Simulation summary

We ran PBEsol+DMFT on osmium substituting for iron (OsFe) (site 3 of 6) in Al4Fe15Ga [P4/mmm, tetragonal] (6.67% Os doping) and found that its largest local d moment surviving at long times in the paramagnet is 1.902 μ_B and its largest instantaneous d-shell magnetic moment is 2.382 μ_B.